Compound  Space group  System  Theory  Remark  Result
gaseous MoCl4(NH2)  -  name: amidotetrachloromolybdenum  binary-encounter-Bethe (BEB) theory on Hartree-Fock orbitals with an ωB97M-V threshold  not checked against measurements; its ionization threshold is unsure  10 eV total electron ionisation (EI) cross-section 0.0433 Å²; 12 eV total electron ionisation (EI) cross-section 0.210 Å²; 15 eV total electron ionisation (EI) cross-section 1.90 Å²
Cr/Ru(101̄0) (single adatom)  -  -  PBEsol  -  shortest distance to an Ru atom at the transition state of the lowest-barrier hop 2.24 Å; zTS − z_top(clean) for the lowest-barrier hop 1.45 Å; q_Bader(TS), lowest-barrier hop 0.59 e; magnitude of the adatom's Hirshfeld spin moment at the transition state of the lowest-barrier hop 3.26 Bohr magnetons
monoclinic hafnium oxide  -  (Ca_Hf–Vac_O) defect complex, charge +1, spin 1/2, on the O site with 3 Hf at a mean 2.08 Å, about C1 symmetry, nucleus: O with 2 Hf at 1.98 to 2.06 Å and 1 Ca at 2.25 Å, 2.81 Å from the atom with the most spin  DD-PBE0 on HSE06 geometries  this charge is never the stable one  isotropic ¹⁷O hyperfine constant A_iso -6.04 MHz; axial component of the ¹⁷O hyperfine tensor, (A∥ − A_iso)/2 -6.49 MHz; ¹⁷O NQCC 1.58 MHz; Voronoi atomic spin population ρ 0.036 electrons
Co  P63/mmc  in uniaxial strain normal to (0001), lateral lattice held  PBEsol  past the first instability in PBEsol  dilatation at 12% applied strain in tension 12.0 %; dilatation at 15% applied strain in tension 15.0 %; dilatation at 18% applied strain in tension 18.0 %; dilatation at 21% applied strain in tension 21.0 %; dilatation at 24% applied strain in tension 24.0 %; dilatation at 27% applied strain in tension 27.0 %
3C-SiC(001)-2×1 with H on all other surface sites  -  reaction SiH2Cl* + H* → SiH2* + HCl(g) (elimination from an adsorbed fragment; the group's Cl leaves with the other site's H, and its Si atom bonds to that site) at the two atoms of one dimer (Si-SiH2Cl and Si-H), surface supercell of 1.52 nm²  ωB97M-V//r²SCAN+rVV10  not checked against measurements; other bonds change too  reaction energy including product desorption 3.07 eV; reaction energy with products still adsorbed 2.84 eV; desorption energy of the volatile product 0.23 eV
pristine aluminum (111) substrate  -  Ni atom (in C3NiO3; bonded to 3 C, and to 3 Al of the surface) of the adsorbed product of the step Ni(CO)4 → Ni(CO)3* + CO*, surface concentration Γ = 0.91 nm⁻²  r²SCAN ΔSCF on r²SCAN+rVV10 geometries  its lab check passed, but had no case like this; its calibration, in a metal, may not carry over; the product may have lower forms; less sure for a transition metal in a compound  Ni 2p3/2 binding energy (referenced to the Fermi level, calibrated to one measured line) 854.96 eV
hydroxylated monoclinic ZrO₂ (1̄11) facet with 4.5 μ-OH groups per nm²  -  Cl atom (in Cl3Ti; bonded to Ti, and to Zr of the surface; Cl-Ti 2.36 Å, Cl-surface Zr 2.72 Å) of the adsorbed product of the step O-H* + TiCl4 → O-TiCl3* + HCl, surface concentration Γ = 0.75 nm⁻²  r²SCAN+rVV10  the product may have lower forms  vertical distance above the highest heavy atom of the adsorbate-free surface 0.9 Å
GaN(10-10), with one NH2 on each top Ga and one H on each top N  -  reaction N-H* + GaCl3 → N-GaCl2* + HCl (first ligand exchange), 0.99 nm² cell  HSE06-D3(BJ)//r²SCAN+rVV10  not checked against measurements  reactant adsorption energy (negative if bound) -2.54 eV; overall reaction energy ΔE (isolated reactants → isolated products) -1.13 eV; energy of reaction ΔEr at the most favourable site studied (reactants and products both separated) -1.51 eV; energy change on going from infinitely separated reactants to surface-bound products, before any desorb -2.81 eV; energy of desorption of the volatile reaction product 1.68 eV
Ru(tmm)(CO)3 adsorbed on Al-terminated RuAl(100) precovered with 3.1 CH3CH(CH2)CH3 per nm²  -  1.61 nm² cell, tmm: trimethylenemethane  optB88-vdW//rev-vdW-DF2  the same calculation in rev-vdW-DF2 missed its lab check on clean surfaces  ΔE_ads (negative for stable adsorption) -1.37 eV; ΔE_ads relative to the clean surface (positive = weaker adsorption) 0.34 eV
interstitial H in amorphous Sn-Zn-O with an Sn/Zn atomic ratio of 1/2  -  N = 154 atoms, sample 3, EF − E_CBM = 0, with respect to ½H₂  DD-PBE0  a learned potential made the glass; the activation energy is too high, to judge by measurements on In-Ga-Zn oxides  ΔEf(min) + ΔEm(long-range) for charge state +1 0.66 eV
reaction Rh(CH₂CHCH₂)₂* + H* → Rh(CH₂CHCH₂)* + CH₃CHCH₂* on the Rh(100) surface  -  -  harmonic transition-state theory on r²SCAN+rVV10//rev-vdW-DF2  the same calculation in rev-vdW-DF2 missed its lab check on barriers; the saddle is only one stage's, and another may be higher; DFT didn't follow the whole path  log10 of the forward rate coefficient in s⁻¹ per surface site at 200 °C, for unit coverages of the reactants 2.2; log10 of the forward rate coefficient in s⁻¹ per surface site at 300 °C, for unit coverages of the reactants 4.1; log10 of the forward rate coefficient in s⁻¹ per surface site at 400 °C, for unit coverages of the reactants 5.4; 300 °C reverse rate constant per site at unit coverages, log10(k/s⁻¹) 9.1
cubic Y2O3  Ia-3  Ca on Y's site next to a vacancy of O, charge 0, spin 1/2, on the Y site with 6 O at a mean 2.28 Å, about C1 symmetry, nucleus: Y with 5 O at 2.22 to 2.30 Å, with the most spin  DD-PBE0 on HSE06 geometries  -  Voronoi atomic spin population ρ 0.231 electrons